Relaxed structures from a DFT study of the gas-phase oxidative addition RhCp(CO) + GeH4 → RhH(GeH3)Cp(CO)

They can include metastable forms and fragments. Learned potentials proposed many of the starting structures.

A free molecule (6 C, 1 Ge, 9 H, 1 O and 1 Rh atoms, singlet), relaxed in ωB97X-D3(BJ):
18
pbc="F F F"
Rh 0.469 0.059 -0.397
C -1.555 0.78 0.078
H -2.437 0.458 -0.474
C -1.04 0.171 1.272
H -1.441 -0.716 1.76
C 0.096 0.91 1.684
H 0.717 0.7 2.554
C 0.264 2.012 0.771
H 1.041 2.774 0.83
C -0.765 1.946 -0.198
H -0.916 2.638 -1.025
C 2.252 -0.359 -0.654
O 3.348 -0.628 -0.839
Ge -0.002 -2.251 -0.8
H 0.904 -2.907 -1.859
H 0.161 -3.072 0.502
H -1.464 -2.429 -1.263
H 0.367 -0.086 -1.94
